First-principles data

compound & space group & system & functional & result \\
\hline
La3CuSiSe7 & P63 & substitutional Br impurity at the Se site (Br_Se) (site 2 of 3), substitution level 1/14 & SevenNet-0 (machine-learned potential) & energy of substitution -0.3 eV \\
HfRhGe & P31m & substitutional Zn impurity at the Ge site (Zn_Ge) (next to 3 Hf and 6 Rh), substitution level 1/9 & HSE06 hybrid DFT & DOS within ~0.4 eV of EF 0.410 states/eV per atom \\
Ir5Al & Cmmm & substitutional Fe impurity at the Ir site (Fe_Ir) (site 1 of 3), substitution level 1/30 & GGA-PBEsol & DOS within ~0.4 eV of EF 0.902 states/eV per atom; degree of spin polarisation around EF -2.01 %; net spin magnetization integrated over the cell 2.295 Bohr magnetons; maximum atom-resolved spin moment 2.410 Bohr magnetons \\
BaGa4 & I4/mmm & substitutional Ca impurity at the Ba site (Ca_Ba), substitution level 1/5 & r2SCAN meta-GGA & lattice parameter a 4.522 Å; cell parameter along the c axis 10.71 Å; average of the 16 shortest interatomic distances from the doping site 3.447 Å; relative change in mean atomic volume -2.122 % \\